Computed values

- bare Cu(111) versus hydroxylated monoclinic HfO2(-111), with 2.3 terminal OH and 2.3 bridging OH per nm², initial uptake of (cyclopentadienyl)tris(dimethylamido)hafnium with no inhibitor, precursor at 10 Pa: transition-state theory on r2SCAN+rVV10 (no better than guessing on published processes) (remark: this method missed its lab check on sticking probabilities; first steps on ideal surfaces, not a film's selectivity; this approach missed its lab check on selectivity; uptake on Cu(111) may be too high) log10 of the uptake rate on Cu(111) over that on crystalline HfO2 (150 °C) 0.0, log10 of the uptake rate on Cu(111) over that on crystalline HfO2 (250 °C) -0.1, log10 of the uptake rate on Cu(111) over that on crystalline HfO2 (350 °C) -0.7